- aqueous [WO2(C3H4O3)(OH)(H2O)]⁻ ion, octahedral, singlet, ligand bound by 1 alcohol O and 1 carboxyl O; ligand, in any protonation state: L-lactate: B3LYP-D4/C-PCM with 12 explicit outer waters count of accepted hydrogen bonds from outer-sphere water 7